{"compound": "Li3CuAl2O6", "space_group": "C2/m, no. 12", "method": "HSE06 hybrid DFT", "computed energy band gap [eV]": 3.01}
{"compound": "LiTlSiF6", "space_group": "P312, no. 149", "method": "HSE06 hybrid DFT", "computed energy band gap [eV]": 6.32}
{"compound": "Li2LaGdF8", "space_group": "I-4", "method": "HSE06 hybrid DFT", "computed energy band gap [eV]": 9.88}
{"compound": "Ni2GaSbO6", "space_group": "R3, no. 146", "method": "HSE06 hybrid DFT", "computed energy band gap [eV]": 3.14}